First-principles data

K3CuO2 (No. 72)
functional: DFT (PBEsol)
computed direct gap E_g,dir: 1.425 eV

InTlAl3Sb5 (No. 44)
functional: PET-OMat-S (machine-learned potential)
lowest zone-center optical phonon frequency (negative if imaginary): 29.95 cm⁻¹

LaAgTe2 (P212121)
functional: N12
remark: doubtful
effective mass of electrons: 0.88 mₑ

ScNb2B4 (No. 71)
functional: hybrid DFT (HSE06)
remark: without LO-TO splitting
maximum zone-center phonon frequency (no LO-TO splitting): 746 cm⁻¹

Ca2STe (No. 160)
functional: DFT (PBEsol)
average volume per atom: 36.0 A^3/atom

KBaAgVSe4 (No. 82)
functional: hybrid DFT (HSE06)
largest local spin magnetic moment μ_spin: 1.111 μ_B

Fr2K2BrCl3 (Pm)
functional: hybrid DFT (HSE06)
formation energy from the elements: -1.97 eV/atom

Sr2Li3Al4Si (P-4m2)
functional: r2SCAN+rVV10
remark: doubtful: it includes the strain energy of another functional's geometry
formation energy from the elements: -0.15 eV/atom

CsHgBrCl2 (No. 11)
functional: DFT (PBEsol)
⟨ε_∞⟩: 2.866
orientationally averaged refractive index in the long-wavelength limit: 1.693

Ba2GaO3Br (No. 129)
functional: MACE-MPA-0+D3(BJ) (machine-learned potential)
lowest zone-center optical phonon frequency (negative if imaginary): 34.92 cm⁻¹

pyrophyllite dehydroxylate (Al2Si4O11)
functional: HSE06+D3(BJ)
lowest zone-center optical phonon frequency (negative if imaginary): 79.31 cm⁻¹

Sn2SSe (No. 12)
functional: DFT (r2SCAN)
density ρ: 5.594 g/cm³
nearest-neighbor distance averaged over all atoms: 2.930 angstrom
cell parameter a: 13.88 angstrom
length of lattice vector b: 4.184 angstrom
lattice parameter c: 7.228 angstrom
conventional unit-cell parameter β: 99.85 degrees

Zn5S2Se2Te (No. 160)
functional: AM05
effective mass of electrons: 0.11 mₑ

NaTlCdSe2 (No. 12)
functional: DFT (PBEsol)
effective mass of electrons: 0.21 mₑ

BaTaNbO6 (No. 8), +1.5% uniaxial strain along [001]
functional: r2SCAN+SOC
energy relative to the unstrained structure: 1.319 meV atom⁻¹
uniaxial stress (tension positive): 1.750 GPa

La3In2 (No. 71), -2.4% biaxial strain in the (010) plane
functional: DFT (r2SCAN)
lowest zone-center optical phonon frequency (negative if imaginary): -33.92 cm⁻¹